HfS2 (P-3m1) with Nb on 11.1% of the Hf sites (1.7×10²¹ cm⁻³), bulk layered crystal, periodic array of neutral dopants, at the undoped r2SCAN+rVV10 lattice, no spin-orbit coupling | LAK on r2SCAN+rVV10 geometries (remark: not checked against measurements; its carriers are neither clearly free nor bound) | computed mean energy of the lowest majority-spin Nb d level in the gap (above the valence band edge): 1.07 eV | computed bottom of the lowest majority-spin Nb d level in the gap (above the valence band edge): 0.87 eV | computed top of the lowest majority-spin Nb d level in the gap (above the valence band edge): 1.30 eV | filling of the lowest majority-spin Nb d level in the gap: 49 % | share on Nb of the lowest majority-spin Nb d level in the gap: 63 %